{"formula": "Ru5Co", "sg": "R32, #155", "xc": "r2SCAN", "V/N [A^3/atom]": 13.0}
{"formula": "Ba3Sr3BiSb2Cl3", "sg": "Cm, #8", "xc": "PBEsol", "mh* (harmonic average over directions) [m₀]": 0.464, "modulus of rigidity (Hill average) [GPa]": 10.37, "aggregate Young's modulus Y (VRH) [GPa]": 26.92, "ω_max(Γ) of the simulation cell [cm-1]": 133.3, "energy of mixing ΔE_mix (reference states: BaSrSbCl and BaSrBiCl, both in space group R3m) [meV atom⁻¹]": 0.066, "νH": 0.297}
{"formula": "Rh3Ni", "sg": "Pmmm", "case": "(110) surface, 6.5 Å film", "xc": "HSE06", "remark": "doubtful: it includes the strain energy of another functional's geometry", "surface energy per unit area [J/m2]": 1.19}
{"formula": "SrCu2Se2(11-20)", "sg": "P-3m1, #164", "case": "film 6.2 angstroms in thickness", "xc": "HSE06", "calculated minimum direct energy gap [eV]": 1.882}